First-principles data

Fe₃GaSb₂ (space group P6/mmm, no. 191) / DFT-r2SCAN / net spin moment 1.2 Bohr magnetons per atom
Ag7BiGe3O12 (space group P312) / r2SCAN+rVV10 / net spin moment 0.0 Bohr magnetons per atom
AuInHfO₅ (space group R3m, no. 160) / DFT-r2SCAN / net spin moment 0.0 Bohr magnetons per atom
U4Co3Ni (space group Pmm2) / DFT-r2SCAN (remark: the magnetic order is undecided) / net spin moment 0.0 Bohr magnetons per atom